When an In vacancy near the interface of Al2O3 on cation-terminated In0.5Ga0.5As(001) (0.3 Å into the In0.5Ga0.5As from interface 2, the lower cation-terminated (001) face of In0.5Ga0.5As against Al2O3, at a site bonded to 2 As + 3 O) is calculated with TASK (remark: one site in one model; shallow levels aren't counted; the defect moves or rebonds away from this site; includes a wider rearrangement of the stack), the stable charge state at the VBM of In0.5Ga0.5As is 1 e and the thermodynamically stable charge state at E_F = E_CBM in In0.5Ga0.5As is -1 e.